Calculated properties

* Ir4Si5 (iridium silicide) (P21/m, no. 11), structure optimized with r2SCAN, axes chosen so that c > a > b: HSE06 + Boltzmann transport with a constant relaxation time (remark: the same calculation in r2SCAN missed its lab check on Hall coefficients for a constant mean free path; so anisotropic that a polycrystal's value can lie far from the mean) ordinary weak-field Hall coefficient at 295 K (negative if electron-like) (averaged over directions) -5.28 ×10⁻¹⁰ m³/C
* ordered Hf0.5Zr0.5O2 (Pc, no. 7), F replacing O neighboring H at an interstitial site (F_O–H_i), polar orthorhombic phase, Hf and Zr in alternate (001) planes, charge -1, spin 1/2, on the O site with 1 Hf and 2 Zr at a mean 2.11 Å, about C1 symmetry, nucleus: Zr with 6 O at 2.12 to 2.48 Å, 1 F at 2.15 Å and 1 H at 2.16 Å, with the most spin: DD-PBE0 on HSE06 geometries (remark: this charge is never the stable one) net spin on the atom (in its Voronoi cell) 0.357 electrons
* HfO2 in non-crystalline form, reaction Hf-O + HF → Hf-F + H-O of one molecule with one Hf-O bond, at one 2.25 Å bond picked as typical, with the attacked Hf bonded to 7 O, and the leaving O to 4 Hf at angles of 94°, 102° and 125° to the bond, in the product: r²SCAN+rVV10 (remark: a learned potential made the glass; other bonds change too; the molecule splits at another bond first) Bader charge of the attacked Hf 2.64 e, Bader charge of the leaving O -1.37 e, Bader charge of the molecule's F -0.78 e, Bader charge of the transferred H 0.63 e
* inward diffusion of C at the Si-terminated PtSi(011) surface, axes b < a < c, 1.3 C atoms/nm², from its most stable site on the surface to that up to 2.37 Å deep: r²SCAN+rVV10 + harmonic transition-state theory on rescaled rev-vdW-DF2 geometries and vibrations (remark: not checked against measurements; the saddle leads to a state with a displaced host atom) log10 of the rate constant in s⁻¹ (200 °C) -2.5, log10 of the rate constant in s⁻¹ (300 °C) 0.2, log10 of the rate constant in s⁻¹ (400 °C) 2.1
* amorphous InGaZnO4 of low density (5.24 g/cm³), O atom (bonded to 2 In, 1 Ga and 1 Zn; 2.84 Å from the defect) at interstitial H (charge +1; as a hydroxyl; nearest metals Zn at 2.5 Å, Zn at 2.5 Å, In at 2.8 Å, In at 2.8 Å and Ga at 2.9 Å): HSE06 on r²SCAN geometries (remark: such values missed their lab check; a learned potential made the glass; includes a lasting rearrangement of the glass) quadrupole coupling C_Q of ¹⁷O 2.17 MHz
* B_i in the Mo(110)/a-Al2O3/Mo(110) stack with 6.2 excess O per nm², 1.2 Å from the outermost atomic plane of the electrode at interface 1, 8.9×10¹³ cm⁻²: LAK (remark: one site in one model; not checked against measurements) formation energy at the electrode's Fermi level (against α-rhombohedral B) 0.35 eV
* gaseous CF3CH=CF2, name: 1,1,3,3,3-pentafluoropropene: ωB97X-D3(BJ) least positive Hirshfeld charge on one F atom -0.07 e, most positive Hirshfeld charge on one F atom -0.04 e, least positive Hirshfeld charge on one C atom that bears no H 0.17 e, most positive Hirshfeld charge on one C atom that bears no H 0.21 e, Hirshfeld charge on the CH group -0.06 e
* Cl adatom on clean RuAl(110), coverage of 1.00 nm⁻²: rev-vdW-DF2 shortest bond from adsorbate Cl to surface Ru 2.50 Å
* clean Mo(110), Ta atom (bonded to 5 Cl, and to 2 Mo of the surface) of intact adsorbed TaCl5, surface coverage 0.89 nm⁻²: PBEsol ΔSCF on r²SCAN+rVV10 geometries (remark: its lab check passed, but had no case like this; its calibration, in a metal, may not carry over; at best metastable, as a reacted form is lower; less sure for a transition metal in a compound) core-level Ta 4f7/2 binding energy (from the Fermi level, calibrated to one measured line) 23.47 eV
* zinc blende Al0.67Sc0.33N with Hf on 6.25% of the cation sites and compensating vacancies on 2.08% of the cation sites, stress-free, one quasi-random Al28Sc16Hf3N48 cell: HSE06 on r²SCAN+rVV10 geometries (remark: not checked against measurements) energy relative to the wurtzite phase 146.8 meV per formula unit
* CH3NC(CH3)NCH* ⟶ CH3NC(CH3)N* + CH* dissociation on the mixed Ru/Si-terminated (110) facet of RuSi (CsCl type): RPBE//rev-vdW-DF2 activation barrier from the adsorbed reactant 1.06 eV
* low-cristobalite SiO2 (101) facet terminated by single silanols at 4.9/nm², In atom (in C5H14InO; bonded to 2 C and O, and to O of the surface) of reacted InMe2(OiPr) (turned into C5H14InO (with H from the slab, on O)), surface coverage 0.61 nm⁻²: HSE06 ΔSCF on r²SCAN+rVV10 geometries (remark: its lab check passed, but had no case like this; its calibration, in a metal, may not carry over; other products may be lower) core-level In 3d5/2 binding energy (from the vacuum level of the adsorbate-free surface, calibrated to one measured line) 450.48 eV